| Formula | Symmetry | Functional | Result |
|---|---|---|---|
| VNi2AgSe4 | P-42m | DFT-r2SCAN | Ag 4d orbital occupancy per atom 9.8; DOS-weighted average of E − EF over occupied Ag 4d states -4.55 eV; Ni 3d orbital occupancy per atom 8.7; DOS-weighted average of E − EF over occupied Ni 3d states -2.04 eV; V 3d orbital occupancy per atom 4.0; DOS-weighted average of E − EF over occupied V 3d states -2.50 eV |
| Ga2Zr | I41/amd | DFT-r2SCAN | λ at the reflectance dip 630 nm; reflectivity at the bottom of the spectral dip 52 % |